- K2P6Sr (P6/mmm, hexagonal): r²SCAN+rVV10 D_calc 2.32 g/cc, energy relative to competing phases 27 meV atom⁻¹, cohesion energy 3.42 eV/atom
- LiCaP (Pnma): r²SCAN+rVV10 D_calc 2.29 g/cc, energy relative to competing phases -88 meV atom⁻¹, cohesion energy 3.67 eV/atom